When C<sub>11</sub>H<sub>9</sub>NO<sub>2</sub> [P-1] is calculated with r2SCAN+rVV10, the elastic constant (C45) is -0.1 GPa, the elastic constant (C46) is -1.8 GPa and the elastic constant (C56) is -0.5 GPa.
When C<sub>28</sub>H<sub>22</sub>Ag<sub>2</sub>Cl<sub>2</sub>O<sub>8</sub> [P-1] is calculated with r2SCAN+rVV10, the electron density of states mass is 6.6 m_e, the effective density of conduction states at 300 K is 4.3e+20 per cm³, the distance to the next conduction band is 0.88 eV, the hole mass is 6.4 m_e, the hole density of states mass is 5.0 m_e and the effective density of valence states at 300 K is 2.8e+20 per cm³.
When the strontium vanadium oxide SrV<sub>4</sub>O<sub>9</sub> [P4/n] is calculated with r2SCAN+U shifted to the HSE06 gap, the refractive index at 589 nm (across c) is 1.89 and the refractive index at 589 nm (along c) is 2.15.
When ZrNBr [Pmmn] is calculated with r2SCAN+rVV10 shifted to the HSE06 gap, the refractive index at long wavelengths is 2.29, the electronic permittivity is 5.22, the refractive index at 589 nm is 2.40, the birefringence at long wavelengths is 0.275, the birefringence at 589 nm is 0.351 and the Abbe number is 14.
When the calcium manganese platinum germanide Ca<sub>2</sub>MnPt<sub>3</sub>Ge<sub>4</sub> [P-4m2] is calculated with r2SCAN, the quadrupole coupling size (Mn) is 12.4 MHz and the highest NQR line (Mn) is 3.71 MHz.
When BaMg<sub>2</sub>RhIn intermetallic [P4/mmm] is calculated with r2SCAN, the shear modulus is 26.7 GPa, the Young's modulus is 68.3 GPa, the Poisson ratio is 0.28, the density is 4.97 g/cm³, the hydrostatic bulk modulus is 50.7 GPa and the universal anisotropy index is 2.4.
We ran r2SCAN+U on NaLiMn2F6 [R3] and found that its Curie temperature is 51 K, its mean field temperature is 70 K, its Curie Weiss temperature is -69 K and its magnon bandwidth is 7.3 meV.
When the titanium tin arsenide Ti<sub>5</sub>Sn<sub>2</sub>As<sub>2</sub> [Cmce] is calculated with r2SCAN, the theoretical band gap is 0.00 eV.